Simulation summary

DFT-LDA gives VCdBr4 (No. 12) a net magnetization of 0.50 μB/atom.
r2SCAN+rVV10 gives Fe2Co (No. 164) (+3% (0001) biaxial strain, out-of-plane dimension fixed) a net magnetization of 2.46 μB/atom.
DFT (PBEsol) gives YMn2Ga2C (No. 123) (uniaxial [100] strain of -1%) a net magnetization of 0.27 μB/atom.
PBEsol+SOC gives VGaF6 (No. 148) a net magnetization of 0.25 μB/atom.
DFT (PBEsol) gives MgGdPtGe2 (I-4m2) a net magnetization of 1.39 μB/atom.
BEEF-vdW predicts that AuNiIn (No. 216) (keeping the AuAgIn lattice) has a net magnetization of 0.00 μB/atom.
DFT-LDA gives TaVPd10 (No. 12) (keeping the HfTaPd10 lattice) a net magnetization of 0.10 μB/atom.
HSE06 hybrid DFT predicts that SrPdFeGe2 (No. 22) (remark: doubtful: the cell isn't fully relaxed) has a net magnetization of 0.65 μB/atom.
HSE06 hybrid DFT gives Fe8Co2GaSn (No. 139) (remark: doubtful: it relaxed to a cell whose proportions differ from the given one's by over 8%) a net magnetization of 2.31 μB/atom.
PBEsol+SOC gives TiNbMoCo (No. 216) a net magnetization of 0.06 μB/atom.
BEEF-vdW predicts that MoVS2Se2 (P3m1) (at 2 GPa) has a net magnetization of 0.15 μB/atom.
LAK predicts that FeNiF6 (No. 148) has a net magnetization of 0.25 μB/atom.
PBEsol+SOC predicts that NaLi2MoF6 (No. 148) (uniaxial [0001] strain of +3%) has a net magnetization of 0.30 μB/atom.
BEEF-vdW predicts that D019 WCo3 (uniaxial [0001] strain of -3%) has a net magnetization of 0.23 μB/atom.
DFT (PBEsol) predicts that LiFeO6Cl (P312) has a net magnetization of 0.22 μB/atom.
DFT (PBEsol) predicts that CaCo3ZnAl (No. 10) has a net magnetization of 0.49 μB/atom.
DFT (PBEsol) gives Y2ZnFe3 (No. 166) a net magnetization of 0.66 μB/atom.
DFT-LDA gives Cu3Au-type MnNi3 (uniaxial [110] strain of +1%) a net magnetization of 1.21 μB/atom. In experiments on unstrained MnNi3 (Cu3Au type, Pm-3m), the saturation moment per atom is 1.1 μB (0 K, ordered state).
v2-sregTM predicts that Fe2Ga2S5 (P-3m1) (remark: not the ground state) has a net magnetization of 0.87 μB/atom.
r2SCAN meta-GGA gives Y2VCu3 (No. 166) (keeping the Y2VIr3 lattice) a net magnetization of 0.61 μB/atom.
DFT-LDA predicts that RuNiGe (No. 129) has a net magnetization of 0.10 μB/atom.
DFT (PBEsol) gives L12 Ni3In a net magnetization of 0.17 μB/atom.
DFT (PBEsol) predicts that YCo2Sn (I4/mmm) (on the lattice of YRh2Sn) has a net magnetization of 0.28 μB/atom.
DFT-LDA predicts that MoVSe4 (P-6m2) (on the lattice of MoVS4) has a net magnetization of 0.00 μB/atom.